First-principles data

Compound  Space group  Method  Remark  Result  measured
BaAuGe3  No. 107  r2SCAN meta-GGA  metallic, and in good metals electrons carry most of the heat  Wiedemann–Franz estimate of κe at T = 300 K 35 W/m·K; Pugh's ratio B/G 1.76; longitudinal sound velocity 3.88 km s⁻¹; shear-wave speed cs 2.21 km s⁻¹; Debye sound velocity vD 2.45 km s⁻¹; θ_Debye 258 K; κ_min 0.57 W/m·K  -
Zr2NiAl8  P4/mmm  r2SCAN meta-GGA  metallic, and in good metals electrons carry most of the heat  Wiedemann–Franz estimate of κe at T = 300 K 30 W/m·K; Pugh's ratio B/G 1.53; longitudinal sound velocity 7.14 km s⁻¹; shear-wave speed cs 4.22 km s⁻¹; Debye sound velocity vD 4.67 km s⁻¹; θ_Debye 547 K; κ_min 1.3 W/m·K  -
Pt3B2  No. 167  r2SCAN meta-GGA  metallic, and in good metals electrons carry most of the heat  Wiedemann–Franz estimate of κe at T = 300 K 75 W/m·K; Pugh's ratio B/G 3.09; longitudinal sound velocity 4.73 km s⁻¹; shear-wave speed cs 2.25 km s⁻¹; Debye sound velocity vD 2.53 km s⁻¹; θ_Debye 326 K; κ_min 0.96 W/m·K  -
CaPd4Si2  No. 136  r2SCAN meta-GGA  metallic, and in good metals electrons carry most of the heat  Wiedemann–Franz estimate of κe at T = 300 K 33 W/m·K; Pugh's ratio B/G 2.99; longitudinal sound velocity 5.20 km s⁻¹; shear-wave speed cs 2.50 km s⁻¹; Debye sound velocity vD 2.81 km s⁻¹; θ_Debye 330 K; κ_min 0.88 W/m·K  -
Ag3In  No. 139  r2SCAN meta-GGA  metallic, and in good metals electrons carry most of the heat  Wiedemann–Franz estimate of κe at T = 300 K 140 W/m·K; Pugh's ratio B/G 4.59; longitudinal sound velocity 3.46 km s⁻¹; shear-wave speed cs 1.42 km s⁻¹; Debye sound velocity vD 1.61 km s⁻¹; θ_Debye 182 K; κ_min 0.50 W/m·K  -
YMo2Si2C  No. 123  r2SCAN meta-GGA  metallic, and in good metals electrons carry most of the heat  Wiedemann–Franz estimate of κe at T = 300 K 12 W/m·K; Pugh's ratio B/G 2.08; longitudinal sound velocity 7.00 km s⁻¹; shear-wave speed cs 3.79 km s⁻¹; Debye sound velocity vD 4.23 km s⁻¹; θ_Debye 504 K; κ_min 1.3 W/m·K  -
SrPd2Al  No. 59  r2SCAN meta-GGA  metallic, and in good metals electrons carry most of the heat  Wiedemann–Franz estimate of κe at T = 300 K 67 W/m·K; Pugh's ratio B/G 2.49; longitudinal sound velocity 3.88 km s⁻¹; shear-wave speed cs 1.99 km s⁻¹; Debye sound velocity vD 2.22 km s⁻¹; θ_Debye 236 K; κ_min 0.55 W/m·K  -
Ag3Zn5  No. 65  r2SCAN meta-GGA  metallic, and in good metals electrons carry most of the heat  Wiedemann–Franz estimate of κe at T = 300 K 120 W/m·K; Pugh's ratio B/G 4.00; longitudinal sound velocity 3.96 km s⁻¹; shear-wave speed cs 1.72 km s⁻¹; Debye sound velocity vD 1.94 km s⁻¹; θ_Debye 233 K; κ_min 0.67 W/m·K  -
Pt5InP  No. 123  r2SCAN meta-GGA  metallic, and in good metals electrons carry most of the heat  Wiedemann–Franz estimate of κe at T = 300 K 43 W/m·K; Pugh's ratio B/G 3.42; longitudinal sound velocity 4.31 km s⁻¹; shear-wave speed cs 1.98 km s⁻¹; Debye sound velocity vD 2.23 km s⁻¹; θ_Debye 264 K; κ_min 0.73 W/m·K  -
CoIn3  P42/mnm  r2SCAN meta-GGA  metallic, and in good metals electrons carry most of the heat  Wiedemann–Franz estimate of κe at T = 300 K 17 W/m·K; Pugh's ratio B/G 1.74; longitudinal sound velocity 4.24 km s⁻¹; shear-wave speed cs 2.42 km s⁻¹; Debye sound velocity vD 2.69 km s⁻¹; θ_Debye 293 K; κ_min 0.68 W/m·K  -
ScBe5  P6/mmm  r2SCAN meta-GGA  metallic, and in good metals electrons carry most of the heat  Wiedemann–Franz estimate of κe at T = 300 K 76 W/m·K; Pugh's ratio B/G 1.00; longitudinal sound velocity 10.4 km s⁻¹; shear-wave speed cs 6.82 km s⁻¹; Debye sound velocity vD 7.47 km s⁻¹; θ_Debye 1019 K; κ_min 2.8 W/m·K  -
Pd6ScO8  Fm-3m  r2SCAN meta-GGA  metallic, and in good metals electrons carry most of the heat  Wiedemann–Franz estimate of κe at T = 300 K 10 W/m·K; Pugh's ratio B/G 4.98; longitudinal sound velocity 5.71 km s⁻¹; shear-wave speed cs 2.27 km s⁻¹; Debye sound velocity vD 2.57 km s⁻¹; θ_Debye 317 K; κ_min 0.97 W/m·K  -
Y2Rh3Zn  R-3m  r2SCAN meta-GGA  metallic, and in good metals electrons carry most of the heat  Wiedemann–Franz estimate of κe at T = 300 K 24 W/m·K; Pugh's ratio B/G 3.03; longitudinal sound velocity 4.81 km s⁻¹; shear-wave speed cs 2.30 km s⁻¹; Debye sound velocity vD 2.59 km s⁻¹; θ_Debye 296 K; κ_min 0.77 W/m·K  -
HoCoC2  Amm2  r2SCAN meta-GGA  metallic, and in good metals electrons carry most of the heat  Wiedemann–Franz estimate of κe at T = 300 K 13 W/m·K; Pugh's ratio B/G 1.75; longitudinal sound velocity 6.10 km s⁻¹; shear-wave speed cs 3.47 km s⁻¹; Debye sound velocity vD 3.86 km s⁻¹; θ_Debye 506 K; κ_min 1.4 W/m·K  -
Y8Rh5C12  No. 12  r2SCAN meta-GGA  metallic, and in good metals electrons carry most of the heat  electronic contribution to the thermal conductivity (WF law, PBEsol, 300 K) 7.3 W/m·K; Pugh's ratio B/G 1.87; longitudinal sound velocity 5.66 km s⁻¹; shear-wave speed cs 3.16 km s⁻¹; Debye sound velocity vD 3.52 km s⁻¹; θ_Debye 428 K; κ_min 1.1 W/m·K  -
Sr2NiGe  No. 160  r2SCAN+rVV10  metallic, and in good metals electrons carry most of the heat  κe at 300 K (Wiedemann–Franz, r2SCAN) 13 W/m·K; Pugh's ratio B/G 2.56; longitudinal sound velocity 3.14 km s⁻¹; shear-wave speed cs 1.59 km s⁻¹; Debye sound velocity vD 1.79 km s⁻¹; θ_Debye 169 K; κ_min 0.36 W/m·K  -
β-Ta2N  -  r2SCAN meta-GGA  metallic, and in good metals electrons carry most of the heat  Wiedemann–Franz estimate of κe at T = 300 K 25 W/m·K; Pugh's ratio B/G 1.86; longitudinal sound velocity 5.76 km s⁻¹; shear-wave speed cs 3.22 km s⁻¹; Debye sound velocity vD 3.59 km s⁻¹; θ_Debye 451 K; κ_min 1.2 W/m·K  Ta2N (phase not stated): Debye temperature 231 K
ordered Hf0.5Ti0.5Ru  No. 123  r2SCAN meta-GGA  metallic, and in good metals electrons carry most of the heat  Wiedemann–Franz estimate of κe at T = 300 K 120 W/m·K; Pugh's ratio B/G 1.99; longitudinal sound velocity 5.65 km s⁻¹; shear-wave speed cs 3.10 km s⁻¹; Debye sound velocity vD 3.46 km s⁻¹; θ_Debye 411 K; κ_min 1.1 W/m·K  -
NdPt  Cmcm  r2SCAN meta-GGA  metallic, and in good metals electrons carry most of the heat  Wiedemann–Franz estimate of κe at T = 300 K 50 W/m·K; Pugh's ratio B/G 3.13; longitudinal sound velocity 3.49 km s⁻¹; shear-wave speed cs 1.65 km s⁻¹; Debye sound velocity vD 1.86 km s⁻¹; θ_Debye 192 K; κ_min 0.45 W/m·K  -
SrMgGa2Al  No. 119  r2SCAN meta-GGA  metallic, and in good metals electrons carry most of the heat  Wiedemann–Franz estimate of κe at T = 300 K 52 W/m·K; Pugh's ratio B/G 1.18; longitudinal sound velocity 5.26 km s⁻¹; shear-wave speed cs 3.32 km s⁻¹; Debye sound velocity vD 3.65 km s⁻¹; θ_Debye 387 K; κ_min 0.84 W/m·K  -
La2Ni2Ir  No. 71  r2SCAN meta-GGA  metallic, and in good metals electrons carry most of the heat  Wiedemann–Franz estimate of κe at T = 300 K 8.1 W/m·K; Pugh's ratio B/G 6.41; longitudinal sound velocity 3.49 km s⁻¹; shear-wave speed cs 1.26 km s⁻¹; Debye sound velocity vD 1.43 km s⁻¹; θ_Debye 157 K; κ_min 0.46 W/m·K  -
Ti2WAl  No. 225  r2SCAN meta-GGA  metallic, and in good metals electrons carry most of the heat  Wiedemann–Franz estimate of κe at T = 300 K 20 W/m·K; Pugh's ratio B/G 2.68; longitudinal sound velocity 5.58 km s⁻¹; shear-wave speed cs 2.78 km s⁻¹; Debye sound velocity vD 3.12 km s⁻¹; θ_Debye 370 K; κ_min 0.98 W/m·K  -
Zr4C3N  No. 221  r2SCAN meta-GGA  metallic, and in good metals electrons carry most of the heat  Wiedemann–Franz estimate of κe at T = 300 K 42 W/m·K; Pugh's ratio B/G 1.31; longitudinal sound velocity 8.50 km s⁻¹; shear-wave speed cs 5.23 km s⁻¹; Debye sound velocity vD 5.77 km s⁻¹; θ_Debye 735 K; κ_min 1.9 W/m·K  -
ZrNi4In  No. 216  r2SCAN meta-GGA  metallic, and in good metals electrons carry most of the heat  Wiedemann–Franz estimate of κe at T = 300 K 16 W/m·K; Pugh's ratio B/G 2.43; longitudinal sound velocity 5.55 km s⁻¹; shear-wave speed cs 2.86 km s⁻¹; Debye sound velocity vD 3.20 km s⁻¹; θ_Debye 401 K; κ_min 1.1 W/m·K  -